DFT results

Calculations on Zr(NMe2)4 adsorbed on α-cristobalite SiO2(101) with 4.9 Si-CH3 per nm² (coverage 0.61 × 10¹⁴ cm⁻², molecular state) with rev-vdW-DF2//r2SCAN+rVV10 (remark: not checked against measurements) yield an adsorption energy, negative when adsorption is favourable of -0.51 eV.
With RPBE-D3//r2SCAN+rVV10, we obtain for HfCp(NMe2)3 adsorbed on Si(100)-(2×1), with one H on each dimer atom (coverage 0.85 per nm², intact) (remark: not checked against measurements) an adsorption energy, negative when adsorption is favourable of -0.62 eV.